DFT results

the gas-phase dissociation RhOF⁺ → RhF + O⁺ | ωB97M-V//ωB97X-D3(BJ) (remark: not checked against measurements) | dissociation energy at 0 K: 7.41 eV
sigma-9 (221)[1-10] symmetric tilt grain boundary in bcc Mo containing Mg, substituting for Mo 1.1 Å from the boundary plane, one solute atom per 0.89 nm² | r2SCAN (remark: this method missed its lab check) | segregation energy from a substitutional site in bulk Mo (negative if bound): -0.21 eV
low-density amorphous structure of InGaZnO4 at 4.75 grams per cubic centimetre, Zn atom (bonded to 4 O; 3.13 Å from the defect) at an O vacancy holding one H (charge +1; as H on metal; the missing O was bonded to 1 In, 1 Ga and 2 Zn; nearest metals Zn at 1.7 Å, Zn at 1.9 Å, Ga at 2.2 Å, In at 2.5 Å and Zn at 3.1 Å) | LAK on r²SCAN geometries (remark: such values missed their lab check; a learned potential made the glass) | quadrupole coupling C_Q of ⁶⁷Zn: 32.4 MHz
TiI4···HN(CH3)2 reactant complex on the gas-phase protonolysis pathway to Ti(N(CH3)2)I3 + HI, singlet | PBE0-D3(BJ)//ωB97X-D3(BJ) (remark: not checked against measurements) | enthalpy at 298 K relative to the separated reactants: -70.2 kJ/mol
the gas-phase dissociative ionization e⁻ + CClBrI → CBrI⁺ + Cl + 2 e⁻ | r²SCAN-D4//ωB97X-D3(BJ) (remark: not checked against measurements) | thermochemical threshold energy at 0 K: 11.41 eV
Ca-doped antipolar orthorhombic Pbca HfO2 with 6.25% Ca on the cation sites and 3.12% charge-compensating O vacancies on the O sites, stress-free, one quasi-random Hf30Ca2O62 cell | r²SCAN+rVV10 | effective coordination number of Ca: 5.8 | mean bond length of Ca: 2.308 Å | effective coordination number of Hf: 6.6 | mean bond length of Hf: 2.126 Å | effective coordination number of O: 3.4 | mean bond length of O: 2.130 Å
initially bare α-MoO3(010), after replacing 0.8 O per nm² by 2 F each, 1.29 nm² cell | rev-vdW-DF2//r²SCAN+rVV10 (remark: the slab may be too thin) | shift of the vacuum level from the unmodified surface (against the potential deep in the slab): -0.05 eV
intermetallic YPdPb (space group No. 189), r2SCAN structure | PBEsol + Boltzmann transport with a constant mean free path (remark: not checked against measurements) | transverse orbital magnetoresistance Δρ/ρ (averaged over three axes, with field times mean free path at 100 T nm): 1.4 % | transverse orbital magnetoresistance Δρ/ρ (averaged over three axes, with field times mean free path at 1000 T nm): 43 % | longitudinal orbital magnetoresistance Δρ/ρ (averaged over three axes, with field times mean free path at 100 T nm): 0.52 % | longitudinal orbital magnetoresistance Δρ/ρ (averaged over three axes, with field times mean free path at 1000 T nm): 16 %